Relaxed structures from a DFT study of Mg on Al's site at the Sb core of the 30° Shockley partial in AlSb (F-43m)

They can include metastable forms and reference structures, such as a clean host or a free molecule. Learned potentials proposed many of the starting structures, and made any amorphous part.

The defect in the dipole's cell (Al287MgSb288, charge -1), relaxed in r2SCAN:
576
Lattice="23.3494 -21.4254 1.0394 22.1577 21.4254 -0.9375 0 0 17.4789" pbc="T T T"
Sb 13.608 10.246 -0.397
Al 16.149 11.127 -0.26
Al 31.293 11.142 -0.33
Sb 18.728 6.682 -0.208
Sb 26.309 6.671 -0.178
Al 21.255 7.562 -0.175
Al 28.823 7.556 -0.238
Sb 21.228 10.236 -0.19
Sb 28.789 10.228 -0.242
Al 23.751 11.122 -0.186
Sb 16.181 13.811 -0.234
Al 18.72 14.696 -0.157
Al 26.27 14.687 -0.181
Sb 23.873 3.106 -0.087
Al 18.811 4.008 -0.141
Al 26.385 3.998 -0.116
Sb 23.752 13.796 -0.147
Sb 18.79 17.373 -0.065
Sb 26.293 17.359 -0.1
Al 24.001 0.434 0.044
Al 21.328 18.282 -0.039
Sb 14.124 -0.511 0.145
Al 16.57 0.456 0.054
Al 14.15 -3.181 0.298
Al 29.27 -3.114 0.254
Sb 34.464 -3.904 0.415
Al 11.684 -6.861 0.502
Al 34.444 -6.608 0.522
Sb 11.712 -4.233 0.515
Sb 9.135 -7.629 0.643
Al 6.638 -3.158 0.767
Al 37.025 -3.063 0.909
Sb 6.677 -0.474 0.911
Al 4.237 0.486 1.031
Sb 44.897 -0.462 1.161
Al 42.399 0.447 1.228
Sb 4.57 3.145 1.29
Sb 37.192 -0.403 1.365
Al 7.132 4.007 1.379
Sb 7.245 6.694 1.485
Al 37.577 4.081 1.614
Sb 37.62 6.742 1.654
Al 9.801 7.577 1.718
Sb 12.459 3.064 1.799
Sb 35.071 3.26 1.809
Al 32.585 7.622 1.804
Sb 32.567 10.281 1.831
Al 12.341 11.179 1.762
Al 14.949 3.989 1.938
Sb 14.902 6.677 1.879
Sb 30.093 6.681 1.938
Sb 17.428 10.244 1.937
Sb 10.421 -0.646 2.007
Al 30.158 4.005 2.005
Sb 22.524 6.672 2.019
Al 17.433 7.563 1.961
Al 25.044 7.557 2.008
Sb 25.011 10.23 1.996
Al 19.959 11.127 1.992
Al 27.529 11.116 1.951
Sb 19.977 13.806 2.031
Sb 27.521 13.787 1.986
Al 22.504 14.698 2.048
Sb 32.74 -0.449 2.12
Sb 20.078 3.115 2.074
Sb 27.653 3.109 2.072
Al 22.597 3.998 2.085
Sb 22.56 17.374 2.14
Al 25.084 18.282 2.115
Sb 25.303 -0.458 2.223
Al 20.235 0.447 2.249
Al 27.812 0.437 2.183
Al 12.821 0.47 2.239
Sb 17.73 -0.449 2.301
Sb 20.395 -18.298 2.391
Al 22.914 -17.392 2.351
Sb 22.992 -14.716 2.436
Al 25.523 -13.827 2.446
Al 22.993 -6.689 2.45
Sb 22.93 -4.015 2.379
Al 17.877 -3.12 2.408
Al 25.451 -3.129 2.383
Al 17.973 -13.806 2.503
Sb 17.979 -11.136 2.533
Sb 25.55 -11.148 2.479
Al 28.084 -10.261 2.527
Al 20.496 -10.25 2.483
Sb 20.473 -7.577 2.467
Sb 28.074 -7.582 2.499
Sb 15.379 -4.036 2.505
Sb 30.564 -4.005 2.481
Al 33.091 -3.073 2.532
Al 15.422 -6.707 2.552
Al 30.606 -6.682 2.58
Al 10.398 -3.26 2.621
Al 35.055 0.721 2.618
Sb 33.158 -11.154 2.674
Al 12.935 -10.286 2.675
Sb 12.921 -7.624 2.712
Sb 35.716 -7.548 2.739
Al 7.873 -6.75 2.841
Sb 7.886 -4.088 2.905
Al 38.265 -6.697 2.979
Al 8.104 0.466 2.986
Sb 38.325 -4.018 3.069
Al 40.887 -3.142 3.168
Sb 3.08 -0.461 3.233
Al 0.588 0.457 3.296
Sb 41.15 -0.472 3.395
Al 38.653 0.401 3.501
Sb 8.4 3.06 3.507
Sb 38.8 3.103 3.749
Sb 11.071 6.681 3.905
Al 36.366 7.612 3.86
Mg 11.052 3.882 4.019
Al 33.867 4.181 4.004
Sb 33.828 6.82 3.995
Al 13.581 7.579 4.026
Sb 13.624 10.272 3.971
Al 31.308 11.142 4.036
Al 28.831 7.569 4.128
Sb 28.796 10.241 4.126
Al 16.156 11.15 4.109
Sb 16.179 13.832 4.14
Sb 16.247 3.117 4.184
Sb 31.425 3.109 4.176
Al 18.779 3.996 4.237
Al 26.386 3.999 4.25
Sb 18.719 6.673 4.161
Sb 26.318 6.673 4.189
Al 21.247 7.558 4.196
Sb 21.228 10.234 4.179
Al 23.752 11.124 4.184
Sb 23.765 13.801 4.221
Al 18.717 14.705 4.218
Al 26.286 14.696 4.188
Al 31.52 0.413 4.33
Sb 23.876 3.109 4.278
Sb 18.774 17.38 4.318
Sb 26.339 17.373 4.269
Al 21.31 18.283 4.338
Sb 21.535 -0.453 4.422
Sb 29.019 -0.458 4.413
Al 24.038 0.438 4.399
Sb 24.156 -18.29 4.531
Al 26.695 -17.39 4.543
Al 16.397 0.455 4.451
Al 19.143 -17.4 4.594
Sb 26.784 -14.712 4.633
Al 21.733 -13.824 4.63
Sb 24.261 -7.582 4.643
Sb 19.15 -4.019 4.589
Sb 26.731 -4.023 4.59
Al 21.66 -3.124 4.555
Al 29.255 -3.12 4.631
Sb 13.87 -0.465 4.565
Sb 19.214 -14.72 4.671
Al 29.33 -13.83 4.701
Sb 21.753 -11.146 4.664
Sb 29.363 -11.142 4.725
Al 16.721 -10.256 4.729
Al 24.279 -10.258 4.661
Sb 16.7 -7.588 4.721
Al 19.21 -6.69 4.654
Al 26.79 -6.697 4.67
Al 14.099 -3.128 4.675
Sb 14.214 -11.158 4.827
Al 31.903 -10.244 4.846
Sb 31.915 -7.548 4.79
Sb 34.483 -3.902 4.78
Al 11.625 -6.688 4.878
Al 34.451 -6.608 4.889
Sb 11.59 -3.993 4.892
Sb 9.13 -7.616 5.01
Al 6.707 -3.159 5.141
Sb 6.971 -0.484 5.245
Al 35.115 0.72 5.233
Al 37.066 -3.097 5.258
Al 4.447 0.454 5.375
Sb 44.819 -0.461 5.558
Al 42.322 0.45 5.636
Sb 37.43 -0.47 5.713
Sb 4.612 3.126 5.683
Al 7.173 3.984 5.7
Sb 7.26 6.677 5.84
Al 37.604 4.083 5.953
Sb 37.628 6.744 6.023
Al 9.808 7.578 6.036
Sb 35.115 3.237 6.132
Al 12.342 11.181 6.127
Sb 14.891 6.658 6.234
Al 32.579 7.631 6.206
Sb 32.565 10.289 6.214
Sb 12.48 2.993 6.308
Al 30.147 4.01 6.341
Sb 30.087 6.686 6.307
Al 17.424 7.553 6.328
Sb 17.425 10.236 6.301
Al 27.529 11.111 6.322
Sb 20.082 3.115 6.439
Sb 27.644 3.11 6.441
Al 14.966 3.966 6.372
Sb 22.527 6.672 6.385
Al 25.046 7.555 6.373
Sb 25.011 10.228 6.365
Al 19.958 11.122 6.361
Sb 19.981 13.8 6.396
Sb 27.516 13.78 6.362
Al 22.508 14.696 6.413
Sb 32.96 -0.389 6.472
Al 22.601 3.998 6.452
Sb 22.568 17.373 6.499
Al 25.092 18.286 6.47
Sb 17.758 -0.456 6.599
Sb 25.271 -0.462 6.614
Al 20.257 0.447 6.582
Al 27.769 0.437 6.584
Al 22.903 -17.391 6.727
Sb 20.379 -18.296 6.767
Sb 22.988 -14.714 6.808
Al 25.518 -13.82 6.816
Sb 25.551 -11.141 6.848
Sb 20.47 -7.576 6.842
Al 22.99 -6.691 6.822
Sb 15.379 -4.039 6.842
Sb 22.925 -4.018 6.754
Sb 30.589 -3.983 6.845
Al 17.878 -3.125 6.763
Al 25.445 -3.131 6.756
Al 17.979 -13.803 6.87
Sb 17.98 -11.134 6.906
Al 28.087 -10.254 6.898
Al 20.497 -10.249 6.855
Sb 28.084 -7.572 6.869
Al 15.427 -6.71 6.905
Al 30.618 -6.666 6.949
Al 33.122 -3.038 6.89
Al 12.717 0.417 6.858
Al 12.935 -10.289 7.01
Sb 12.924 -7.629 7.005
Sb 33.158 -11.153 7.068
Sb 35.711 -7.546 7.114
Al 7.87 -6.767 7.222
Al 10.379 -3.274 7.2
Sb 7.869 -4.109 7.314
Al 38.258 -6.692 7.361
Sb 38.306 -4.011 7.468
Sb 3.121 -0.455 7.527
Al 8.019 0.491 7.549
Al 40.866 -3.132 7.552
Al 0.625 0.458 7.614
Sb 10.388 -0.661 7.818
Sb 41.056 -0.455 7.819
Sb 8.478 3.122 7.921
Al 38.55 0.476 7.962
Sb 38.782 3.15 8.134
Al 36.362 7.618 8.226
Al 11.094 3.909 8.338
Al 33.866 4.059 8.346
Sb 11.064 6.619 8.273
Sb 13.609 10.247 8.336
Sb 33.852 6.73 8.352
Al 13.601 7.547 8.392
Al 31.294 11.14 8.41
Sb 31.39 3.137 8.533
Sb 18.729 6.684 8.528
Al 28.823 7.556 8.501
Sb 21.229 10.238 8.549
Sb 28.79 10.227 8.498
Al 16.15 11.128 8.475
Sb 16.181 13.811 8.504
Al 31.606 0.474 8.616
Sb 16.311 3.111 8.573
Sb 23.872 3.106 8.65
Al 18.82 4.011 8.617
Al 26.384 3.998 8.622
Sb 26.309 6.67 8.561
Al 21.256 7.564 8.564
Al 23.753 11.124 8.554
Sb 23.756 13.8 8.593
Al 18.72 14.696 8.582
Al 26.275 14.691 8.559
Sb 26.303 17.365 8.642
Sb 29.097 -0.448 8.746
Sb 18.79 17.374 8.675
Al 21.328 18.282 8.701
Sb 21.49 -0.453 8.803
Al 24 0.434 8.782
Al 16.587 0.453 8.804
Sb 24.161 -18.291 8.898
Al 26.697 -17.391 8.907
Al 21.647 -3.124 8.925
Sb 14.144 -0.518 8.918
Al 19.142 -17.394 8.973
Sb 19.213 -14.716 9.043
Sb 26.787 -14.713 8.995
Al 21.733 -13.823 9.002
Sb 21.756 -11.145 9.033
Al 24.282 -10.256 9.031
Sb 24.267 -7.579 9.011
Al 19.197 -6.689 9.025
Al 26.796 -6.691 9.038
Sb 19.134 -4.015 8.961
Sb 26.742 -4.015 8.956
Al 29.269 -3.114 8.994
Al 29.337 -13.843 9.054
Sb 29.362 -11.153 9.092
Al 16.709 -10.255 9.099
Sb 16.682 -7.584 9.093
Al 14.154 -3.188 9.056
Sb 14.191 -11.137 9.196
Al 31.895 -10.24 9.223
Sb 31.908 -7.546 9.166
Al 11.687 -6.868 9.242
Sb 34.463 -3.905 9.157
Al 34.443 -6.609 9.264
Sb 11.715 -4.24 9.253
Sb 9.137 -7.632 9.383
Al 6.649 -3.146 9.51
Al 37.024 -3.064 9.649
Sb 6.705 -0.454 9.662
Al 4.254 0.486 9.776
Sb 44.896 -0.463 9.903
Al 42.397 0.446 9.97
Sb 4.613 3.143 10.049
Sb 37.19 -0.404 10.104
Al 7.191 4.007 10.107
Sb 7.241 6.688 10.224
Al 37.575 4.08 10.353
Sb 37.618 6.742 10.393
Al 9.798 7.54 10.428
Sb 35.068 3.26 10.547
Al 32.586 7.62 10.543
Al 12.343 11.168 10.497
Sb 12.446 3.07 10.593
Sb 14.909 6.678 10.607
Sb 32.568 10.279 10.57
Sb 10.441 -0.671 10.741
Al 14.975 3.999 10.704
Al 30.159 4.005 10.743
Sb 30.094 6.681 10.677
Al 17.444 7.563 10.7
Al 25.046 7.558 10.747
Sb 17.427 10.243 10.674
Sb 25.013 10.231 10.735
Al 19.959 11.127 10.732
Al 27.531 11.116 10.691
Sb 27.522 13.787 10.726
Sb 20.093 3.113 10.822
Sb 27.655 3.11 10.809
Al 22.608 4 10.828
Sb 22.527 6.673 10.758
Sb 19.977 13.805 10.77
Al 22.505 14.698 10.788
Sb 32.739 -0.45 10.859
Al 27.813 0.438 10.921
Sb 22.56 17.374 10.879
Al 25.085 18.283 10.853
Sb 17.743 -0.454 11.048
Sb 25.304 -0.458 10.96
Al 12.828 0.445 11.012
Al 20.247 0.444 10.993
Sb 20.393 -18.298 11.134
Al 22.912 -17.391 11.096
Sb 22.931 -4.016 11.116
Al 25.451 -3.129 11.121
Sb 22.992 -14.715 11.177
Al 17.972 -13.807 11.241
Al 25.523 -13.825 11.184
Sb 25.547 -11.147 11.219
Al 20.495 -10.25 11.22
Sb 20.473 -7.577 11.204
Sb 28.072 -7.583 11.239
Al 22.993 -6.689 11.187
Sb 30.562 -4.004 11.223
Al 17.884 -3.126 11.152
Sb 17.979 -11.138 11.27
Al 28.081 -10.264 11.265
Al 15.426 -6.716 11.296
Al 30.603 -6.681 11.324
Sb 15.387 -4.045 11.254
Al 33.089 -3.074 11.273
Sb 33.165 -11.182 11.426
Al 12.937 -10.289 11.415
Al 10.404 -3.282 11.364
Al 35.053 0.721 11.357
Sb 12.923 -7.628 11.453
Sb 35.714 -7.557 11.48
Al 7.875 -6.753 11.581
Sb 7.888 -4.09 11.645
Al 38.263 -6.703 11.718
Al 8.164 0.46 11.737
Sb 38.322 -4.023 11.808
Al 40.884 -3.145 11.907
Sb 3.082 -0.46 11.97
Al 0.588 0.457 12.035
Sb 41.145 -0.475 12.134
Al 38.65 0.4 12.24
Sb 8.503 3.087 12.29
Sb 38.795 3.101 12.488
Al 36.366 7.61 12.6
Al 11.085 3.906 12.697
Al 33.867 4.18 12.744
Sb 11.072 6.613 12.655
Sb 33.827 6.819 12.735
Sb 13.608 10.244 12.711
Al 13.608 7.545 12.771
Al 16.147 11.131 12.849
Al 31.31 11.14 12.775
Sb 16.262 3.11 12.931
Sb 31.425 3.11 12.916
Sb 18.723 6.674 12.902
Sb 26.32 6.674 12.928
Al 21.252 7.559 12.936
Al 28.833 7.57 12.867
Sb 21.229 10.235 12.918
Sb 28.798 10.241 12.865
Al 23.754 11.126 12.924
Sb 16.17 13.817 12.879
Al 26.288 14.698 12.928
Sb 23.886 3.109 13.018
Al 18.795 3.998 12.982
Al 26.393 4.001 12.99
Sb 23.766 13.803 12.96
Al 18.71 14.696 12.958
Sb 26.342 17.377 13.007
Al 24.046 0.438 13.14
Al 31.519 0.414 13.069
Sb 18.769 17.373 13.056
Al 21.305 18.279 13.075
Sb 21.545 -0.457 13.164
Sb 29.018 -0.455 13.152
Al 16.411 0.446 13.196
Sb 24.164 -18.29 13.27
Al 19.136 -17.399 13.332
Al 26.705 -17.388 13.282
Sb 19.157 -4.024 13.33
Sb 26.73 -4.022 13.329
Al 21.665 -3.127 13.295
Sb 13.882 -0.473 13.322
Sb 19.212 -14.72 13.409
Sb 26.783 -14.71 13.372
Al 21.73 -13.823 13.368
Al 29.327 -13.829 13.441
Sb 21.75 -11.145 13.403
Al 24.275 -10.256 13.399
Sb 24.258 -7.58 13.381
Al 19.213 -6.695 13.394
Al 26.788 -6.696 13.409
Al 14.103 -3.141 13.422
Al 29.253 -3.116 13.371
Sb 29.36 -11.144 13.464
Al 16.723 -10.263 13.469
Sb 16.704 -7.597 13.461
Sb 31.915 -7.557 13.529
Sb 34.481 -3.906 13.52
Sb 14.215 -11.161 13.567
Al 31.903 -10.256 13.587
Al 11.628 -6.693 13.62
Al 34.45 -6.614 13.629
Sb 11.593 -3.998 13.639
Sb 9.132 -7.618 13.75
Al 6.711 -3.152 13.876
Al 37.064 -3.1 13.998
Sb 6.976 -0.47 13.979
Al 35.114 0.719 13.972
Al 4.446 0.456 14.11
Sb 44.813 -0.463 14.292
Al 42.317 0.448 14.373
Sb 4.637 3.129 14.411
Sb 37.427 -0.473 14.453
Al 7.202 3.999 14.479
Sb 7.25 6.684 14.587
Al 37.602 4.082 14.693
Sb 37.628 6.743 14.763
Al 9.802 7.542 14.812
Sb 35.113 3.236 14.872
Al 32.579 7.631 14.947
Al 12.342 11.171 14.872
Sb 12.397 3.048 14.96
Sb 14.894 6.66 14.988
Sb 30.088 6.686 15.047
Sb 17.423 10.234 15.043
Sb 32.565 10.289 14.954
Al 14.945 3.973 15.083
Al 30.149 4.011 15.082
Sb 22.529 6.672 15.126
Al 17.433 7.552 15.072
Al 25.048 7.556 15.113
Sb 25.012 10.229 15.104
Al 19.956 11.12 15.1
Al 27.529 11.111 15.062
Sb 19.979 13.798 15.135
Sb 27.516 13.781 15.101
Sb 32.959 -0.389 15.211
Sb 20.095 3.113 15.177
Sb 27.647 3.111 15.182
Al 22.611 3.999 15.19
Al 22.506 14.695 15.152
Sb 22.565 17.372 15.236
Al 25.088 18.286 15.206
Sb 17.765 -0.46 15.343
Al 20.263 0.444 15.321
Al 27.771 0.439 15.325
Sb 25.273 -0.462 15.356
Sb 20.375 -18.297 15.502
Al 22.897 -17.389 15.458
Sb 22.985 -14.712 15.545
Sb 22.927 -4.018 15.496
Al 17.883 -3.13 15.502
Al 25.447 -3.131 15.497
Al 17.979 -13.805 15.611
Al 25.515 -13.815 15.554
Sb 17.981 -11.136 15.648
Sb 25.547 -11.137 15.586
Al 28.083 -10.252 15.637
Al 20.497 -10.25 15.595
Sb 20.471 -7.577 15.584
Sb 28.082 -7.57 15.606
Al 15.431 -6.72 15.644
Al 22.991 -6.691 15.563
Sb 15.387 -4.051 15.581
Sb 30.588 -3.982 15.582
Al 33.121 -3.039 15.628
Al 12.67 0.434 15.566
Sb 12.925 -7.63 15.748
Al 30.616 -6.665 15.684
Sb 33.165 -11.182 15.796
Al 12.935 -10.29 15.751
Sb 35.709 -7.555 15.853
Al 10.376 -3.269 15.941
Al 7.87 -6.765 15.958
Sb 7.867 -4.107 16.049
Al 38.256 -6.698 16.101
Sb 38.304 -4.016 16.207
Al 40.864 -3.135 16.291
Sb 3.113 -0.455 16.257
Al 0.617 0.459 16.346
Al 8 0.494 16.297
Sb 10.368 -0.655 16.562
Sb 41.055 -0.458 16.557
Al 38.55 0.474 16.701
Sb 8.462 3.12 16.692
Sb 38.782 3.149 16.873
Sb 11.058 6.619 17.04
Al 36.362 7.618 16.966
Al 11.079 3.908 17.087
Al 33.867 4.059 17.087
Sb 33.853 6.731 17.093
Al 13.597 7.547 17.149
Sb 16.296 3.114 17.287
Sb 31.391 3.137 17.274
Al 31.606 0.474 17.355
Sb 21.491 -0.453 17.544
Sb 29.098 -0.448 17.487
Sb 24.155 -18.29 17.622
Al 26.687 -17.385 17.627
Al 19.142 -17.395 17.711
Sb 26.784 -14.709 17.729
Al 21.733 -13.822 17.742
Sb 19.134 -4.016 17.702
Sb 26.742 -4.014 17.697
Al 21.647 -3.124 17.666
Sb 19.213 -14.717 17.783
Al 29.332 -13.834 17.81
Sb 21.757 -11.145 17.774
Sb 29.36 -11.146 17.828
Al 16.71 -10.256 17.84
Al 24.282 -10.255 17.772
Sb 16.683 -7.585 17.835
Sb 24.268 -7.579 17.752
Al 19.197 -6.689 17.766
Al 26.796 -6.691 17.778
Sb 14.192 -11.138 17.937
Al 31.897 -10.24 17.948
Sb 31.908 -7.546 17.894
